Task: estimate the DFT (PBEsol) result for Ga2AlP2As (P3m1, No. 156) (pressure: 6 GPa).
Answer: volumetric change -6.299 %

Q: What does DFT-LDA give for ZrSe2 (Fm-3m, No. 225)?
A: The average Fermi velocity is 3.332 10⁵ m/s.